Task: estimate the HISS + transition-state theory with a kT/h prefactor result for host-network oxygen near the interface of a-In3GaZn2O8 covered by a-Al2O3 (5.2 Å into the amorphous Al2O3 from interface 1, total charge +1, reaction: O-H → H on another O, sought towards the channel's middle) (remark: one path at one site in one model; not checked against measurements).
Answer: base-10 logarithm of the zero-point-corrected forward rate in s⁻¹ at 125 °C 7.9, base-10 logarithm of the zero-point-corrected forward rate in s⁻¹ at 400 °C 10.2, log10 of the reverse-reaction rate per second with zero-point vibrational energy correction, 125 °C 5.0 and log10 of the reverse-reaction rate per second with zero-point vibrational energy correction, 400 °C 8.5